DFT results

We ran r²SCAN+D3(BJ) on C4H2N4S4 [C2/c] (remark: doubtful) and found that its hole effective mass (harmonic mean over directions) is 3.227 m_e.

We ran r²SCAN+D3(BJ) on β-tetrathiafulvalene (C6H4S4) and found that its hole effective mass (harmonic mean over directions) is 2.550 m_e.